Q: What does r2SCAN give for KMnH3 (P63/mmc)?
A: The largest atomic moment is 2.94 μB, the magnetisation is 0.61 T, the size of the spin polarisation at Fermi level is 47 % and the lead of parallel spins over the best other order is 6 meV per magnetic atom.

Q: What does r2SCAN give for YPdGe (yttrium palladium germanide) (Imm2)?
A: The centre of the filled Pd d states is -3.51 eV.

Q: What does r2SCAN give for ScTiCu$_{2}$ intermetallic (Fm-3m)?
A: The bulk modulus is 110 GPa.

Q: What does HSE06 give for anti-Ruddlesden-Popper Ba$_{4}$Sb$_{2}$O (I4/mmm)?
A: The calculated least direct gap is 1.18 eV, the density is 5.28 g/cm³ and the energy above competing phases is 5 meV/atom.